With DFT (LDA), we obtain for CsRbK$_{2}$ZnSb$_{2}$ (R3m) a mean electron effective mass of 0.24 m_e. Calculations on PdTe (Cmcm) with DFT-HSE06 yield a calculated band gap of 0.00 eV. In the lab, PdTe (NiAs type, P63/mmc) shows a band gap of 0 eV (a metal, no gap). Calculations on NaPrSe$_{2}$ (R$\bar{3}$m) with DFT-HSE06 yield a calculated band gap of 0.00 eV. Calculations on MgZn3Se4 (P-4m2) with DFT-PBEsol yield a mean electron effective mass of 0.11 m_e. With HSE06+BSE, we obtain for YGaF$_{6}$ (Fm$\bar{3}$m) a binding energy of the lowest direct exciton of 2.205 eV, an energy of the lowest bright exciton of 7.417 eV and a refractive index at 589 nm with excitons of 1.487. With DFT-HSE06, we obtain for Zr$_{3}$GeO$_{8}$ (Pmmm) a calculated band gap of 3.05 eV. With DFT-HSE06, we obtain for Pb$_{4}$Ta$_{2}$O$_{9}$ (P6$_{3}$/m) (remark: without LO-TO splitting) a highest zone-center phonon frequency of 802 cm-1. Calculations on HfGe4SiN8 (R3m) with DFT-PBEsol yield an elastic Debye temperature of 680.5 K. With DFT-HSE06, we obtain for SrZn2P2 (I4/mmm) a lowest optical phonon at the zone centre (negative if imaginary) of 66.96 cm⁻¹. With r2SCAN+D3(BJ), we obtain for TiSnPtS$_{6}$ (P3m1) a calculated band gap of 0.46 eV. With DFT-r2SCAN, we obtain for NbVMn$_{2}$ (Cmmm) a density of states within about 0.4 eV of the Fermi level of 0.400 states/eV per atom. Calculations on MgTi$_{2}$C (R3m) with rev-vdW-DF2 yield a calculated band gap of 0.00 eV.